Compound & Case & Theory & Remark & log10 of the Eyring rate constant per bond (s⁻¹) at 80 °C and 1 M etchant \\
\hline
NH$_3$-assisted hydrolysis of the Si–O bond in the silicon oxynitride cluster model Si(NH$_2$)$_2$(OH)-OSiH$_3$ in aqueous solution & 3 additional explicit water molecules, 1 M etchant, associative mechanism & ωB97M-V/C-PCM//B3LYP-D4 & this method missed its lab check; the change with temperature is unreliable; probably overstates the barrier, as another protonated group would leave first & 0.3 \\
Si(SiH$_3$)$_3$-H + HO$_2$⁻ reaction (aqueous Si-H oxidation, cluster model of Si) & stepwise oxidation mechanism, 2 additional explicit waters, etchant concentration 1 mol/L & r2SCAN-D4/SMD//B3LYP-D4 & this method missed its lab check; the change with temperature is unreliable & 4.7 \\